Simulation summary

Task: estimate the r2SCAN+rVV10 result for SrRh4Bi12 (space group Im-3).
Answer: number of 4d electrons per rhodium atom in filled states 8.4, band center ε_4d − EF of occupied Rh states -2.79 eV, number of 6s electrons per bismuth atom in filled states 1.8, band center ε_6s − EF of occupied Bi states -11.20 eV, number of 6p electrons per bismuth atom in filled states 3.2 and band center ε_6p − EF of occupied Bi states -3.08 eV

Q: What does r2SCAN+U give for VOF (vanadium(III) oxyfluoride) (space group Pmn2_1)?
A: The number of 3d electrons per vanadium atom in filled states is 3.1, the barycentre of the filled part of the V 3d band referenced to the valence band edge Ev is -2.68 eV, the number of 2p electrons per oxygen atom in filled states is 5.0, the barycentre of the filled part of the O 2p band referenced to the valence band edge Ev is -4.47 eV, the number of 2p electrons per fluorine atom in filled states is 5.6 and the barycentre of the filled part of the F 2p band referenced to the valence band edge Ev is -6.73 eV.

Task: estimate the r²SCAN result for AgCuHgSiS4 (space group I-4).
Answer: number of 4d electrons per silver atom in filled states 9.8, barycentre of the filled part of the Ag 4d band referenced to the valence band edge Ev -3.35 eV, number of 3d electrons per copper atom in filled states 9.8, barycentre of the filled part of the Cu 3d band referenced to the valence band edge Ev -1.45 eV, number of 5d electrons per mercury atom in filled states 10 and barycentre of the filled part of the Hg 5d band referenced to the valence band edge Ev -7.06 eV

Q: What does r2SCAN+rVV10 give for Ba5Ag2N2 (space group C2/m)?
A: The number of 5p electrons per barium atom in filled states is 6.0, the band center ε_5p − EF of occupied Ba states is -13.56 eV, the number of 4d electrons per silver atom in filled states is 9.9, the band center ε_4d − EF of occupied Ag states is -4.95 eV, the number of 2p electrons per nitrogen atom in filled states is 4.7 and the band center ε_2p − EF of occupied N states is -1.40 eV.

Task: estimate the r2SCAN+rVV10 result for Y2CuSb4 (space group P-4m2).
Answer: number of 5p electrons per antimony atom in filled states 3.6 and band center ε_5p − EF of occupied Sb states -2.80 eV

Task: estimate the r²SCAN result for La7GdO12 (space group I2_12_12_1).
Answer: number of 4f electrons per gadolinium atom in filled states 7.1, barycentre of the filled part of the Gd 4f band referenced to the valence band edge Ev -1.98 eV, number of 2p electrons per oxygen atom in filled states 4.8 and barycentre of the filled part of the O 2p band referenced to the valence band edge Ev -1.12 eV

Task: estimate the r²SCAN result for Ca2Pd2Au5In (space group P4/mbm).
Answer: number of 4d electrons per palladium atom in filled states 9.5, band center ε_4d − EF of occupied Pd states -2.86 eV, number of 5d electrons per gold atom in filled states 9.7, band center ε_5d − EF of occupied Au states -4.63 eV, number of 5s electrons per indium atom in filled states 1.4 and band center ε_5s − EF of occupied In states -5.77 eV

Task: estimate the r2SCAN+rVV10 result for C10H8Cl2MnN2 (space group Pban).
Answer: number of 2p electrons per nitrogen atom in filled states 3.4, barycentre of the filled part of the N 2p band referenced to the valence band edge Ev -5.23 eV, number of 1s electrons per hydrogen atom in filled states 0.7, barycentre of the filled part of the H 1s band referenced to the valence band edge Ev -6.85 eV, number of 3d electrons per manganese atom in filled states 5.2 and barycentre of the filled part of the Mn 3d band referenced to the valence band edge Ev -2.14 eV

Task: estimate the r²SCAN result for olivine-type NaTbGeO4.
Answer: number of 5d electrons per terbium atom in filled states 1.2, barycentre of the filled part of the Tb 5d band referenced to the valence band edge Ev -2.25 eV, number of 4s electrons per germanium atom in filled states 0.5, barycentre of the filled part of the Ge 4s band referenced to the valence band edge Ev -6.07 eV, number of 4p electrons per germanium atom in filled states 1.0 and barycentre of the filled part of the Ge 4p band referenced to the valence band edge Ev -3.29 eV

Q: What does r2SCAN+rVV10 give for C6H8MnN10O2 (space group Aea2)?
A: The number of 2p electrons per nitrogen atom in filled states is 3.1, the barycentre of the filled part of the N 2p band referenced to the valence band edge Ev is -5.24 eV, the number of 1s electrons per hydrogen atom in filled states is 0.6 and the barycentre of the filled part of the H 1s band referenced to the valence band edge Ev is -6.62 eV.

Q: What does r2SCAN+rVV10 give for AuAsO4 (space group Cc)?
A: The number of 5d electrons per gold atom in filled states is 8.8, the barycentre of the filled part of the Au 5d band referenced to the valence band edge Ev is -3.09 eV, the number of 4s electrons per arsenic atom in filled states is 0.6, the barycentre of the filled part of the As 4s band referenced to the valence band edge Ev is -8.80 eV, the number of 4p electrons per arsenic atom in filled states is 1.2 and the barycentre of the filled part of the As 4p band referenced to the valence band edge Ev is -4.92 eV.

Q: What does r²SCAN give for HfTi2Ni3PdAs4 (space group Pm)?
A: The number of 4d electrons per palladium atom in filled states is 9.1, the band center ε_4d − EF of occupied Pd states is -4.02 eV, the number of 4s electrons per arsenic atom in filled states is 1.6, the band center ε_4s − EF of occupied As states is -12.24 eV, the number of 4p electrons per arsenic atom in filled states is 3.8 and the band center ε_4p − EF of occupied As states is -4.42 eV.

Task: estimate the r2SCAN+U result for lammerite (Cu3(AsO4)2) (space group P21/c).
Answer: number of 2p electrons per oxygen atom in filled states 5.0 and barycentre of the filled part of the O 2p band referenced to the valence band edge Ev -2.92 eV

Task: estimate the r2SCAN+U result for MgZn2Ti3O8 (space group C2/m).
Answer: number of 3d electrons per zinc atom in filled states 9.9, barycentre of the filled part of the Zn 3d band referenced to the valence band edge Ev -6.80 eV, number of 3d electrons per titanium atom in filled states 2.1, barycentre of the filled part of the Ti 3d band referenced to the valence band edge Ev -4.28 eV, number of 2p electrons per oxygen atom in filled states 5.2 and barycentre of the filled part of the O 2p band referenced to the valence band edge Ev -5.09 eV

Task: estimate the r²SCAN result for Er5Si4 (space group P2_1/c).
Answer: number of 5d electrons per erbium atom in filled states 2.1, band center ε_5d − EF of occupied Er states -2.35 eV, number of 3p electrons per silicon atom in filled states 3.1 and band center ε_3p − EF of occupied Si states -2.43 eV

Q: What does r²SCAN give for TiNbAlC (space group P63mc)?
A: The number of 2p electrons per carbon atom in filled states is 3.2 and the band center ε_2p − EF of occupied C states is -4.00 eV.

Q: What does r2SCAN+rVV10 give for Ba4SiTeI2 (space group P2/m)?
A: The number of 5p electrons per tellurium atom in filled states is 5.4, the band center ε_5p − EF of occupied Te states is -3.00 eV, the number of 5p electrons per iodine atom in filled states is 5.7 and the band center ε_5p − EF of occupied I states is -4.75 eV.

Task: estimate the r²SCAN result for FeRhAs6 (space group C2/m).
Answer: number of 3d electrons per iron atom in filled states 6.9, band center ε_3d − EF of occupied Fe states -2.02 eV, number of 4d electrons per rhodium atom in filled states 8.2, band center ε_4d − EF of occupied Rh states -3.12 eV, number of 4s electrons per arsenic atom in filled states 1.7 and band center ε_4s − EF of occupied As states -11.09 eV

Task: estimate the r2SCAN+rVV10 result for Na2LiInSb2 (space group Ibam).
Answer: number of 5s electrons per indium atom in filled states 1.1, barycentre of the filled part of the In 5s band referenced to the valence band edge Ev -6.05 eV, number of 5p electrons per indium atom in filled states 2.0, number of 5s electrons per antimony atom in filled states 1.6, barycentre of the filled part of the Sb 5s band referenced to the valence band edge Ev -8.69 eV and number of 5p electrons per antimony atom in filled states 4.2

Task: estimate the r²SCAN result for La11Ni4Ge6 (space group C2/m).
Answer: number of 4s electrons per germanium atom in filled states 1.4, band center ε_4s − EF of occupied Ge states -7.90 eV, number of 4p electrons per germanium atom in filled states 3.1 and band center ε_4p − EF of occupied Ge states -1.68 eV

Q: What does r2SCAN+U give for Ba2FeNbO6 (barium ferroniobate) (space group P-3m1)?
A: The number of 5p electrons per barium atom in filled states is 5.9, the barycentre of the filled part of the Ba 5p band referenced to the valence band edge Ev is -10.73 eV, the number of 3d electrons per iron atom in filled states is 5.7, the barycentre of the filled part of the Fe 3d band referenced to the valence band edge Ev is -5.61 eV, the number of 4d electrons per niobium atom in filled states is 2.6 and the barycentre of the filled part of the Nb 4d band referenced to the valence band edge Ev is -3.68 eV.

Q: What does r²SCAN give for K2SbB3O8 (space group P2_1/c)?
A: The number of 3p electrons per potassium atom in filled states is 6.0, the barycentre of the filled part of the K 3p band referenced to the valence band edge Ev is -11.01 eV, the number of 5s electrons per antimony atom in filled states is 0.7, the barycentre of the filled part of the Sb 5s band referenced to the valence band edge Ev is -8.67 eV, the number of 5p electrons per antimony atom in filled states is 1.2 and the barycentre of the filled part of the Sb 5p band referenced to the valence band edge Ev is -5.34 eV.

Q: What does r2SCAN+rVV10 give for K3LaTh2Te6 (space group C2/m)?
A: The number of 3p electrons per potassium atom in filled states is 6.0, the band center ε_3p − EF of occupied K states is -15.43 eV, the number of 5d electrons per lanthanum atom in filled states is 2.0, the number of 4f electrons per lanthanum atom in filled states is 0.2, the band center ε_4f − EF of occupied La states is -2.83 eV and the number of 6d electrons per thorium atom in filled states is 2.6.

Q: What does r2SCAN+rVV10 give for Ba3IrPt (space group R-3m)?
A: The number of 5p electrons per barium atom in filled states is 6.0, the band center ε_5p − EF of occupied Ba states is -13.96 eV, the number of 5d electrons per iridium atom in filled states is 8.2, the band center ε_5d − EF of occupied Ir states is -2.57 eV, the number of 5d electrons per platinum atom in filled states is 9.5 and the band center ε_5d − EF of occupied Pt states is -3.00 eV.